Calculated properties

At the r2SCAN on r2SCAN+rVV10 geometries level, a Cl atom (bonded to Ta; Cl-Ta 2.25 Å) of intact adsorbed TaCl5 on H-covered Si(100)-p(2×1) with all dimers doubly occupied (one H per dimer Si) (adsorbate coverage of 0.85 per nm²) shows a ground-state q_Bader(Cl) of -0.47 e, a final-state Bader charge of Cl, including the core-hole charge of 0.13 e and a Bader electrons gained by the adsorbate upon core-hole creation (overestimates the charge transfer) of 0.20. According to r2SCAN on r2SCAN+rVV10 geometries, a Cl atom (bonded to Al, and to Al of the surface; one of 2 alike) of intact adsorbed AlMeCl2 on clean NiAl(110) (adsorbate coverage of 1.08 per nm²) has a ground-state q_Bader(Cl) of -0.86 e, a final-state Bader charge of Cl, including the core-hole charge of -0.14 e and a Bader electrons gained by the adsorbate upon core-hole creation (overestimates the charge transfer) of 0.40. At the RPBE level, Cl trapped at a vacancy in Ni (Fm-3m) (ferromagnetic, Cl next to 12 Ni) shows a QTAIM atomic charge q(Cl) of -0.53 e, a QTAIM atomic basin volume of Cl of 14.3 Å3, a local magnetic moment on Cl of 0.07 μ_B and a total magnetic moment change ΔM with respect to the pristine host of -1.0 μ_B. According to r2SCAN on r2SCAN+rVV10 geometries, a Cl atom (bonded to 3 Rh of the surface; one of 2 alike) of reacted Cl2 (split into 2 × Cl (on Rh)) on clean Rh(111) (adsorbate coverage of 1.01 per nm²) (remark: other products may be lower) has a ground-state q_Bader(Cl) of -0.40 e, a final-state Bader charge of Cl, including the core-hole charge of -0.01 e and a Bader electrons gained by the adsorbate upon core-hole creation (overestimates the charge transfer) of 0.64. According to r2SCAN on r2SCAN+rVV10 geometries, a Cl atom (bonded to Si; Cl-Si 2.06 Å; one of 2 alike) of intact adsorbed SiCl4 on amorphous Al₂O₃ surface at a coverage of 7.2 OH per nm² (adsorbate coverage of 0.90 per nm²) (remark: one small patch, and a learned potential made the glass; the surface is metastable, as it has a lower form; a bond of the surface opens) has a ground-state q_Bader(Cl) of -0.73 e, a final-state Bader charge of Cl, including the core-hole charge of 0.02 e, a Bader electrons gained by the adsorbate upon core-hole creation (overestimates the charge transfer) of 0.09 and a difference between the highest and lowest initial-state Cl 2p3/2 shifts of like atoms of 0.17 eV. According to r2SCAN on r2SCAN+rVV10 geometries, a Cl atom (in AlCl2; bonded to Al) of the adsorbed product of the step AlCl3 → AlCl2* + Cl* on clean Ir(111) (adsorbate coverage of 0.98 per nm²) (remark: the product may have lower forms) has a ground-state q_Bader(Cl) of -0.79 e, a final-state Bader charge of Cl, including the core-hole charge of -0.04 e and a Bader electrons gained by the adsorbate upon core-hole creation (overestimates the charge transfer) of 0.55. According to r2SCAN on r2SCAN+rVV10 geometries, a Cl atom (in AlCl2; bonded to Al) of reacted AlCl3 (split into AlCl2 (on Al and F) and Cl (on Al)) on AlN(0001), with three F for every four top Al atoms (coverage 1.00 per nm²) (remark: the slab has an unscreened polarization field; other products may be lower) has a ground-state q_Bader(Cl) of -0.75 e, a final-state Bader charge of Cl, including the core-hole charge of 0.09 e and a Bader electrons gained by the adsorbate upon core-hole creation (overestimates the charge transfer) of 0.12. According to r2SCAN on r2SCAN+rVV10 geometries, a Cl atom (bonded to Zr of the surface; accepting an H bond from O; one of 2 alike) of reacted SiH2Cl2 (split into SiH2 (on O) and 2 × Cl (on Zr)) on hydroxylated monoclinic ZrO₂(1̄11) surface (4.5 bridging OH/nm²) (adsorbate coverage of 0.75 per nm²) (remark: other products may be lower) has a ground-state q_Bader(Cl) of -0.71 e, a final-state Bader charge of Cl, including the core-hole charge of 0.03 e, a Bader electrons gained by the adsorbate upon core-hole creation (overestimates the charge transfer) of 0.23 and a difference between the highest and lowest initial-state Cl 2p3/2 shifts of like atoms of 0.28 eV. At the r2SCAN on r2SCAN+rVV10 geometries level, a Cl atom (bonded to Al and 2 Ru of the surface; one of 2 alike) of reacted WCl6 (split into Cl4W (on Al and Ru) and 2 × Cl (on Al and Ru)) on clean RuAl(110) (adsorbate coverage of 1.00 per nm²) (remark: other products may be lower) shows a ground-state q_Bader(Cl) of -0.63 e, a final-state Bader charge of Cl, including the core-hole charge of -0.10 e, a Bader electrons gained by the adsorbate upon core-hole creation (overestimates the charge transfer) of 0.59 and a difference between the highest and lowest initial-state Cl 2p3/2 shifts of like atoms of 0.08 eV. According to r2SCAN on r2SCAN+rVV10 geometries, a Cl atom (bonded to Mo; Cl-Mo 2.24 Å) of intact adsorbed MoOCl4 on dehydrated amorphous SiO₂ with strained, exposed Si sites and 1.4 free OH/nm² (adsorbate coverage of 0.69 per nm²) (remark: one small patch, and a learned potential made the glass; the surface is metastable, as it has a lower form; at best metastable, as a reacted form is lower) has a ground-state q_Bader(Cl) of -0.37 e. According to r2SCAN on r2SCAN+rVV10 geometries, a Cl atom (bonded to Ta; Cl-Ta 2.30 Å) of intact adsorbed TaCl5 on Mo(110) surface with a 1/2 ML (2×1) oxygen overlayer in threefold sites (adsorbate coverage of 0.89 per nm²) (remark: at best metastable, as a reacted form is lower) has a ground-state q_Bader(Cl) of -0.51 e. According to r2SCAN on r2SCAN+rVV10 geometries, a Cl atom (in ClHSi; bonded to Si) of reacted SiH2Cl2 (split into ClH2Si (on Co and Si) and Cl (on Co and Si)) on bare CoSi₂(111) slab whose topmost trilayer is Si–Co–Si (adsorbate coverage of 0.91 per nm²) (remark: other products may be lower) has a ground-state q_Bader(Cl) of -0.74 e, a final-state Bader charge of Cl, including the core-hole charge of -0.05 e and a Bader electrons gained by the adsorbate upon core-hole creation (overestimates the charge transfer) of 0.64. According to r2SCAN on r2SCAN+rVV10 geometries, a Cl atom (no bond to the surface; accepting 2 H bonds from O) of reacted SiMe3Cl (split into C3H9Si (on O) and Cl (with no bond to the surface)) on (OH + H)/Ge(100)-(2×1) (one pair per dimer, all OH on one side of the row) (adsorbate coverage of 0.78 per nm²) (remark: other products may be lower) has a ground-state q_Bader(Cl) of -0.72 e, a final-state Bader charge of Cl, including the core-hole charge of 0.02 e and a Bader electrons gained by the adsorbate upon core-hole creation (overestimates the charge transfer) of 0.22. At the r2SCAN on r2SCAN+rVV10 geometries level, a Cl atom (in Cl2Si; bonded to Si, and to Co of the surface) of reacted Si2Cl6 (split into Cl3Si2 (on Co) and 3 × Cl (on Co)) on bare Co(0001) (coverage 1.19 per nm²) (remark: other products may be lower) shows a ground-state q_Bader(Cl) of -0.71 e, a final-state Bader charge of Cl, including the core-hole charge of -0.08 e and a Bader electrons gained by the adsorbate upon core-hole creation (overestimates the charge transfer) of 0.78. According to r2SCAN on r2SCAN+rVV10 geometries, a Cl atom (bonded to Nb) of intact adsorbed NbCl5 on bare Ru(0001) (coverage 0.99 per nm²) (remark: a charge-transfer final state, so the main line may lie higher) has a final-state Bader charge of Cl, including the core-hole charge of 0.01 e and a Bader electrons gained by the adsorbate upon core-hole creation (overestimates the charge transfer) of 0.87. According to r2SCAN meta-GGA, migration of the chlorine interstitial in TaC (Fm3̄m) (Cl on the C site with that atom kicked out in the ground state, at the highest saddle point for 3D diffusion, where Cl has 4 C and 3 Ta neighbors) has a QTAIM atomic charge q(Cl) of -0.63 e and a QTAIM atomic basin volume of Cl of 11.4 Å3. According to r2SCAN on r2SCAN+rVV10 geometries, a Cl atom (in Cl2HOTi; bonded to Ti; one of 2 alike) of the adsorbed product of the step O-TiCl3* + H2O → O-TiCl2(OH)* + HCl (earlier: TiCl4 binds at O-H and loses Cl as HCl) on hydroxyl-covered anatase TiO₂(001) with a terminal OH density of 4.7 × 10¹⁴ cm⁻² (adsorbate coverage of 0.78 per nm²) (remark: the real surface's full reconstruction is left out; the product may have lower forms) has a ground-state q_Bader(Cl) of -0.55 e, a final-state Bader charge of Cl, including the core-hole charge of 0.11 e, a Bader electrons gained by the adsorbate upon core-hole creation (overestimates the charge transfer) of 0.26 and a difference between the highest and lowest initial-state Cl 2p3/2 shifts of like atoms of 0.13 eV. At the r2SCAN on r2SCAN+rVV10 geometries level, a Cl atom (in Cl3Si; bonded to Si) of the adsorbed product of the step O-H* + SiCl4 → O-SiCl3* + HCl on hydroxylated monoclinic HfO2(-111), with 2.3 terminal OH and 2.3 bridging OH per nm² (coverage 0.76 per nm²) (remark: the product may have lower forms) shows a ground-state q_Bader(Cl) of -0.74 e, a final-state Bader charge of Cl, including the core-hole charge of 0.03 e and a Bader electrons gained by the adsorbate upon core-hole creation (overestimates the charge transfer) of 0.18. According to r2SCAN on r2SCAN+rVV10 geometries, a Cl atom (bonded to Si) of intact adsorbed SiH2Cl2 on bare a-InGaZnO₄ surface (adsorbate coverage of 0.86 per nm²) (remark: one small patch, and a learned potential made the glass; at best metastable, as a reacted form is lower) has a ground-state q_Bader(Cl) of -0.74 e, a final-state Bader charge of Cl, including the core-hole charge of 0.01 e and a Bader electrons gained by the adsorbate upon core-hole creation (overestimates the charge transfer) of 0.12. At the r2SCAN on r2SCAN+rVV10 geometries level, a Cl atom (bonded to Sn; accepting 2 H bonds from N; one of 4 alike) of intact adsorbed SnCl4 on (0001) surface of β-Si₃N₄ with NH₂ and NH coverages of 6.0 and 6.0 nm⁻² (adsorbate coverage of 0.67 per nm²) shows a ground-state q_Bader(Cl) of -0.60 e, a final-state Bader charge of Cl, including the core-hole charge of 0.07 e, a Bader electrons gained by the adsorbate upon core-hole creation (overestimates the charge transfer) of 0.16 and a difference between the highest and lowest initial-state Cl 2p3/2 shifts of like atoms of 0.54 eV. At the r2SCAN on r2SCAN+rVV10 geometries level, a Cl atom (in CH3Cl2Si; bonded to Si, and to Cu of the surface) of reacted SiMeCl3 (split into CH3Cl2Si (on Cu) and Cl (on Cu)) on clean Cu(111) (adsorbate coverage of 1.14 per nm²) (remark: other products may be lower) shows a ground-state q_Bader(Cl) of -0.72 e, a final-state Bader charge of Cl, including the core-hole charge of -0.08 e and a Bader electrons gained by the adsorbate upon core-hole creation (overestimates the charge transfer) of 0.60. According to r2SCAN on r2SCAN+rVV10 geometries, a Cl atom (bonded to Zr, and to Ti of the surface; one of 4 alike) of intact adsorbed ZrCl4 on clean TiN(100) (adsorbate coverage of 0.86 per nm²) has a ground-state q_Bader(Cl) of -0.70 e, a final-state Bader charge of Cl, including the core-hole charge of -0.06 e and a Bader electrons gained by the adsorbate upon core-hole creation (overestimates the charge transfer) of 0.63. According to r2SCAN meta-GGA, Cl trapped at a vacancy of Os in OsAl (Pm-3m) (Cl next to 8 Al and 5 Os) has a QTAIM atomic charge q(Cl) of -0.88 e and a QTAIM atomic basin volume of Cl of 17.3 Å3. At the r2SCAN on r2SCAN+rVV10 geometries level, a Cl atom (in Cl4Mo; bonded to Mo, and to Si of the surface; one of 2 alike) of reacted MoCl5 (split into Cl4Mo (on Ni and Si) and Cl (on Si)) on bare NiSi(010), in the setting Pnma, whose b is the shortest axis (coverage 0.89 per nm²) (remark: the thin slab distorts; the surface is metastable, as it has a lower form; other products may be lower) shows a ground-state q_Bader(Cl) of -0.70 e, a final-state Bader charge of Cl, including the core-hole charge of -0.08 e and a Bader electrons gained by the adsorbate upon core-hole creation (overestimates the charge transfer) of 0.55.